According to DFT (r2SCAN), a Cr substitutional on Mg in normal spinel magnesium aluminium oxide has a d_min(Cr–O), q = +4 of 1.65 Å, a distance of the Cr atom from the lattice site, charge +4 of 0.01 Å, a d_min(Cr–O), q = +3 of 1.71 Å, a distance of the Cr atom from the lattice site, charge +3 of 0.01 Å, a d_min(Cr–O), q = +1 of 1.89 Å and a distance of the Cr atom from the lattice site, charge +1 of 0.04 Å. According to DD-RSH-CAM, a Cr substitutional on Zr in ordered Hf0.5Zr0.5O2 (#2) (ordered phase of the alloy) has a d_min(Cr–O), q = +2 of 1.59 Å, a distance of the Cr atom from the lattice site, charge +2 of 0.25 Å, a d_min(Cr–O), q = +1 of 1.59 Å, a distance of the Cr atom from the lattice site, charge +1 of 0.28 Å, a d_min(Cr–O), q = 0 of 1.79 Å and a distance of the Cr atom from the lattice site, charge 0 of 0.27 Å. According to hybrid DFT (HSE06), an interstitial Cr atom in tetragonal zirconium(IV) oxide has a d_min(Cr–O), q = +5 of 1.78 Å, a d_min(Cr–O), q = +4 of 1.79 Å, a d_min(Cr–O), q = +3 of 1.93 Å, a d_min(Cr–O), q = +2 of 1.95 Å, a d_min(Cr–O), q = +1 of 2.03 Å and a d_min(Cr–O), q = 0 of 2.03 Å. According to DD-RSH-CAM, an interstitial Cr atom in hafnium(IV) oxide (HfO2) (#137) (remark: this charge state isn't settled) has a d_min(Cr–O), q = 0 of 2.11 Å. At the DFT (r2SCAN) level, a Cr substitutional on Nb in B-diniobium pentoxide (#15) shows a d_min(Cr–O), q = +1 of 1.61 Å, a distance of the Cr atom from the lattice site, charge +1 of 0.02 Å, a d_min(Cr–O), q = 0 of 1.60 Å, a distance of the Cr atom from the lattice site, charge 0 of 0.10 Å, a d_min(Cr–O), q = -2 of 1.89 Å and a distance of the Cr atom from the lattice site, charge -2 of 0.19 Å. At the DD-RSH-CAM level, an interstitial Cr atom in ferroelectric lithium metaniobate (#161) (remark: this charge state isn't settled) shows a d_min(Cr–O), q = +2 of 1.95 Å. At the DD-RSH-CAM level, a Cr substitutional on Zn in zinc monoxide (ZnO) shows a d_min(Cr–O), q = +3 of 1.77 Å, a distance of the Cr atom from the lattice site, charge +3 of 0.01 Å, a d_min(Cr–O), q = +2 of 1.77 Å, a distance of the Cr atom from the lattice site, charge +2 of 0.00 Å, a d_min(Cr–O), q = +1 of 1.87 Å and a distance of the Cr atom from the lattice site, charge +1 of 0.07 Å. According to DD-RSH-CAM, Cr on Ti's site in anatase TiO2 (I41/amd) (remark: this charge state isn't settled) has a d_min(Cr–O), q = +3 of 1.70 Å, a distance of the Cr atom from the lattice site, charge +3 of 0.25 Å, a d_min(Cr–O), q = +1 of 1.75 Å, a distance of the Cr atom from the lattice site, charge +1 of 0.17 Å, a d_min(Cr–O), q = 0 of 1.77 Å and a distance of the Cr atom from the lattice site, charge 0 of 0.07 Å. According to DFT (r2SCAN), a Cr substitutional on Ta in B-ditantalum pentoxide has a d_min(Cr–O), q = +1 of 1.62 Å, a distance of the Cr atom from the lattice site, charge +1 of 0.04 Å, a d_min(Cr–O), q = -2 of 1.89 Å and a distance of the Cr atom from the lattice site, charge -2 of 0.13 Å. According to DD-RSH-CAM, an interstitial Cr atom in α-aluminum(III) oxide has a d_min(Cr–O), q = +2 of 1.97 Å, a d_min(Cr–O), q = +1 of 2.04 Å and a d_min(Cr–O), q = 0 of 2.10 Å. At the hybrid DFT (HSE06) level, a Cr substitutional on Be in wurtzite beryllium monoxide (remark: this charge state isn't settled) shows a d_min(Cr–O), q = +2 of 1.74 Å, a distance of the Cr atom from the lattice site, charge +2 of 0.20 Å, a d_min(Cr–O), q = +1 of 1.83 Å, a distance of the Cr atom from the lattice site, charge +1 of 0.26 Å, a d_min(Cr–O), q = 0 of 1.94 Å and a distance of the Cr atom from the lattice site, charge 0 of 0.17 Å. According to DD-RSH-CAM, an interstitial Cr atom in tetragonal lead(II) titanate (#99) has a d_min(Cr–O), q = +6 of 1.72 Å, a d_min(Cr–O), q = +3 of 1.89 Å, a d_min(Cr–O), q = +2 of 1.94 Å, a d_min(Cr–O), q = +1 of 1.94 Å and a d_min(Cr–O), q = 0 of 1.95 Å. At the DFT (r2SCAN) level, a Cr substitutional on Te in α-tellurium(IV) oxide (#92) shows a d_min(Cr–O), q = +2 of 1.56 Å, a distance of the Cr atom from the lattice site, charge +2 of 0.44 Å, a d_min(Cr–O), q = +1 of 1.65 Å, a distance of the Cr atom from the lattice site, charge +1 of 0.39 Å, a d_min(Cr–O), q = 0 of 1.66 Å and a distance of the Cr atom from the lattice site, charge 0 of 0.36 Å. At the hybrid DFT (HSE06) level, Cr on Ti's site in Pb2ZrTiO6 (R3m) (remark: this charge state isn't settled) shows a d_min(Cr–O), q = -1 of 2.00 Å and a distance of the Cr atom from the lattice site, charge -1 of 0.12 Å. At the DFT (r2SCAN) level, a Cr substitutional on Ti in tetragonal barium metatitanate (#99) (remark: the perfect host is probably unstable at 0 K) shows a d_min(Cr–O), q = -1 of 1.99 Å and a distance of the Cr atom from the lattice site, charge -1 of 0.08 Å. At the DD-RSH-CAM level, interstitial Cr in ZnInGaO4 (R3m) (remark: the guest may have taken a host atom's site; this charge state isn't settled) shows a d_min(Cr–O), q = +6 of 1.60 Å and a d_min(Cr–O), q = +4 of 1.75 Å. At the hybrid DFT (HSE06) level, a Cr substitutional on Si in low quartz (silicon(IV) oxide) shows a d_min(Cr–O), q = +2 of 1.62 Å, a distance of the Cr atom from the lattice site, charge +2 of 0.00 Å, a d_min(Cr–O), q = +1 of 1.67 Å, a distance of the Cr atom from the lattice site, charge +1 of 0.04 Å, a d_min(Cr–O), q = -1 of 1.84 Å and a distance of the Cr atom from the lattice site, charge -1 of 0.21 Å. At the DD-RSH-CAM level, interstitial Cr in Cu2O (Pn-3m) (remark: the guest may have taken a host atom's site; this charge state isn't settled) shows a d_min(Cr–O), q = +2 of 1.91 Å and a d_min(Cr–O), q = +1 of 1.92 Å. At the DD-RSH-CAM level, a Cr substitutional on Mg in magnesium monoxide (MgO) shows a d_min(Cr–O), q = -1 of 2.25 Å and a distance of the Cr atom from the lattice site, charge -1 of 0.00 Å.